Compound, System, Method, Remark, Substitutional Cu energy relative to the most stable Cu site there [eV]
Cu diffusion along the coincidence interface of Ru(0001) with Ta-terminated WC-type TaN(0001), "matched at 16:13 surface cells, rotated by 13.9°, TaN strained by 2.2% and 2.2%", DFT-r2SCAN, this method missed its lab check; an idealized interface, 0.00